compound	system	functional	remark	result
a-In-Zn-O (cation ratio In:Zn = 1:1)	O atom (bonded to 2 In and 1 Zn; 3.23 Å from the defect) at interstitial H (charge -1; as a hydroxyl; nearest metals In at 2.6 Å, In at 2.7 Å, In at 2.7 Å, Zn at 2.9 Å and Zn at 3.1 Å)	LAK on r2SCAN geometries	such values missed their lab check; a learned potential made the glass; metals trap two of the electrons, and in HSE06 such forms are almost never as stable as charge +1; includes a lasting rearrangement of the glass	quadrupole coupling C_Q of ¹⁷O 4.63 MHz
amorphous In-Ga-Zn oxide (In:Ga:Zn = 2:2:1)	O atom (bonded to 2 In and 1 Ga at 1.84 to 2.13 Å), defect-free, quenched sample 3	HSE06 on r2SCAN geometries	such values missed their lab check; a learned potential made the glass	quadrupole coupling C_Q of ¹⁷O 3.96 MHz
a-In-Zn-O (cation ratio In:Zn = 1:3)	O atom (bonded to 1 In and 2 Zn at 1.87 to 2.03 Å), defect-free, melt-quenched sample 3	HSE06 on r2SCAN geometries	such values missed their lab check; a learned potential made the glass	quadrupole coupling C_Q of ¹⁷O 3.77 MHz
amorphous mixed oxide of indium, gallium and zinc in the atomic proportions 3:1:2	O atom (bonded to 3 In and 1 Zn at 1.97 to 2.31 Å), defect-free, melt-quenched sample 1	HSE06 on r2SCAN geometries	such values missed their lab check; a learned potential made the glass	quadrupole coupling C_Q of ¹⁷O 3.41 MHz
amorphous InGaZnO₄ with a low mass density of 4.75 g cm⁻³	O atom (bonded to 2 In and 1 Zn; 2.98 Å from the defect) at an O vacancy holding one H (charge -1; as H on metal; the missing O was bonded to 2 In, 1 Ga and 1 Zn; nearest metals Zn at 2.1 Å, Ga at 2.2 Å, In at 2.6 Å, Ga at 3.2 Å and In at 3.2 Å)	HSE06 on r2SCAN geometries	such values missed their lab check; a learned potential made the glass; it may ionize in a larger cell; metals trap two of the electrons, and in HSE06 such forms are almost never as stable as charge +1; includes a lasting rearrangement of the glass	quadrupole coupling C_Q of ¹⁷O 6.09 MHz
amorphous mixed oxide of indium, gallium and zinc in the atomic proportions 1:4:1	O atom (bonded to 1 In, 2 Ga and 1 Zn at 1.90 to 2.32 Å), defect-free, melt-quenched sample 1	r2SCAN	such values missed their lab check; a learned potential made the glass	quadrupole coupling C_Q of ¹⁷O 4.05 MHz; field-gradient asymmetry η 0.78
amorphous mixed oxide of indium, gallium and zinc in the atomic proportions 1:1:2	O atom (bonded to 1 Ga and 2 Zn at 1.85 to 1.97 Å), defect-free, melt-quenched sample 1	LAK on r2SCAN geometries	such values missed their lab check; a learned potential made the glass; the sign means little, as η is near 1	quadrupole coupling C_Q of ¹⁷O 3.84 MHz
amorphous Ga-Zn oxide (Ga:Zn = 1:5)	O atom (bonded to 1 Ga and 2 Zn; to 4 Zn without the defect; 2.33 Å from the defect) at an O vacancy holding two H (charge +2; as one H on metal and a hydroxyl; the missing O was bonded to 2 Ga and 1 Zn; nearest metals Ga at 1.4 Å, Zn at 1.9 Å, Ga at 2.3 Å, Zn at 3.6 Å and Zn at 3.6 Å)	r2SCAN	such values missed their lab check; a learned potential made the glass; includes a lasting rearrangement of the glass; the sign means little, as η is near 1	quadrupole coupling C_Q of ¹⁷O 5.02 MHz; field-gradient asymmetry η 0.91
amorphous mixed oxide of indium, gallium and zinc in the atomic proportions 10:1:1	O atom (bonded to 3 In; to 3 In and 1 Zn without the defect; 3.31 Å from the defect) at interstitial H (charge -1; as H on metal; nearest metals In at 1.8 Å, In at 2.0 Å, Ga at 3.2 Å, In at 3.3 Å and Zn at 3.5 Å)	HSE06 on r2SCAN geometries	such values missed their lab check; a learned potential made the glass; usually not the lowest form at this charge	quadrupole coupling C_Q of ¹⁷O 2.50 MHz
amorphous mixed oxide of indium, gallium and zinc in the atomic proportions 1:2:1	O atom (bonded to 3 In; 3.46 Å from the defect) at an O vacancy (charge 0; the missing O was bonded to 1 In, 2 Ga and 1 Zn; nearest metals Ga at 1.6 Å, In at 1.7 Å, Ga at 2.1 Å, Zn at 2.5 Å and Zn at 3.6 Å)	LAK on r2SCAN geometries	such values missed their lab check; a learned potential made the glass	quadrupole coupling C_Q of ¹⁷O 5.43 MHz
amorphous mixed oxide of indium, gallium and zinc in the atomic proportions 2:1:2	O atom (bonded to 2 In and 2 Zn; 3.70 Å from the defect) at interstitial H (charge -1; as a hydroxyl; nearest metals Ga at 2.5 Å, Ga at 2.6 Å, Zn at 2.7 Å, Zn at 2.7 Å and Zn at 3.0 Å)	LAK on r2SCAN geometries	such values missed their lab check; a learned potential made the glass; it may ionize in a larger cell; metals trap two of the electrons, and in HSE06 such forms are almost never as stable as charge +1; includes a lasting rearrangement of the glass	quadrupole coupling C_Q of ¹⁷O -1.67 MHz
amorphous mixed oxide of indium, gallium and zinc in the atomic proportions 1:1:4	O atom (bonded to 1 In and 3 Zn at 1.88 to 2.13 Å), defect-free, melt-quenched sample 4	r2SCAN with semicore states	such values missed their lab check; a learned potential made the glass	quadrupole coupling C_Q of ¹⁷O -1.89 MHz
amorphous mixed oxide of indium, gallium and zinc in the atomic proportions 5:1:6	O atom (bonded to 2 In and 2 Zn at 1.95 to 2.40 Å), defect-free, melt-quenched sample 1	HSE06 on r2SCAN geometries	such values missed their lab check; a learned potential made the glass	quadrupole coupling C_Q of ¹⁷O 4.38 MHz
amorphous mixed oxide of indium, gallium and zinc in the atomic proportions 4:2:3	O atom (bonded to 1 In, 1 Ga and 1 Zn at 1.81 to 2.09 Å), defect-free, melt-quenched sample 3	HSE06 on r2SCAN geometries	such values missed their lab check; a learned potential made the glass; the sign means little, as η is near 1	quadrupole coupling C_Q of ¹⁷O 5.25 MHz
amorphous Ga₂O₃	O atom (bonded to 3 Ga at 1.86 to 1.91 Å), defect-free, melt-quenched sample 3	LAK on r2SCAN geometries	such values missed their lab check; a learned potential made the glass	quadrupole coupling C_Q of ¹⁷O 6.10 MHz
amorphous In₂O₃	O atom (bonded to 3 In; to 4 In without the defect; 2.83 Å from the defect) at interstitial H (charge +1; as a hydroxyl; nearest metals In at 2.5 Å, In at 2.6 Å, In at 2.7 Å, In at 2.7 Å and In at 2.7 Å)	r2SCAN	such values missed their lab check; a learned potential made the glass	quadrupole coupling C_Q of ¹⁷O 2.55 MHz; field-gradient asymmetry η 0.54